{"compound": "ordered Na1.5Li0.5CaNI", "space_group": "#69", "system": "Sr atom occupying a Ca lattice site, sublattice concentration 1/6", "method": "DFT (PBEsol)", "unit cell dimension a [Å]": 8.975, "b-axis lattice constant [Å]": 9.568, "unit cell dimension c [Å]": 9.926, "⟨d⟩ from the doped site to its 2 NNs [Å]": 2.484, "relative change in volume per atom [%]": 1.489}
{"compound": "MgNiSi (magnesium nickel silicide)", "space_group": "#139", "system": "Ge atom occupying a Si lattice site, sublattice concentration 1/10", "method": "HSE12s", "average DOS within approximately ±0.4 eV of the Fermi level [states/eV per atom]": 0.305}
{"compound": "Sr2CaCu2", "space_group": "P4/mbm", "system": "neutral B interstitial, 30-atom cell, from the pure elements", "method": "r2SCAN meta-GGA", "defect formation energy [eV]": 0.93}
{"compound": "Ba-Zn compound BaZn", "system": "thin (110)-oriented layer, ca. 11 Å thick, outermost barium exchanged for zirconium", "method": "r2SCAN meta-GGA", "average DOS within approximately ±0.2 eV of the Fermi level [states/eV per atom]": 1.060}
{"compound": "Co-Au-Al compound CoAu3Al6", "space_group": "#156", "system": "(11-20) face, slab thickness = 4.2 Å", "method": "HSE06 hybrid DFT", "average DOS within approximately ±0.2 eV of the Fermi level [states/eV per atom]": 0.352}
{"compound": "Nb2CSe2", "space_group": "#164", "system": "ultrathin sheet, 2-layer", "method": "r2SCAN+D3(BJ)", "work function Φ [eV]": 5.22}
{"compound": "GdMn2Si2 (gadolinium manganese silicide)", "space_group": "#139", "system": "(1 0 0) face, slab thickness = 3.9 Å", "method": "PBEsol+DMFT", "maximum PM-phase persistent d-shell moment [μ_B]": 2.917, "largest instantaneous d-electron local moment [μ_B]": 3.205}
{"compound": "In6NAs5", "space_group": "#8", "system": "neutral vacancy on the In sublattice (site 2 of 4), 36 atoms per supercell, pure elements as reference", "method": "r2SCAN meta-GGA", "defect formation energy [eV]": 3.61}
{"compound": "In3GaAl3N7 (indium gallium aluminum nitride)", "space_group": "#8", "system": "neutral N self-interstitial, 42 atoms per supercell, pure elements as reference", "method": "DFT (PBEsol)", "defect formation energy [eV]": 3.61}
{"compound": "Y-Ni-Ag compound Y3Ni8Ag", "space_group": "#8", "method": "HSE06 hybrid DFT", "average DOS within approximately ±0.4 eV of the Fermi level [states/eV per atom]": 0.519}
{"compound": "CaPb2SnTe2S2", "space_group": "P2/m", "method": "DFT (PBEsol)", "remark": "doubtful: the cell's symmetry or starting geometry may have kept it from a lower structure", "enthalpy of formation [eV atom⁻¹]": -0.71}
{"compound": "Ti-Nb compound Ti8Nb", "space_group": "#139", "system": "(0 0 1) face, slab thickness = 4.0 Å", "method": "HSE06 hybrid DFT", "computed band gap [eV]": 0.00}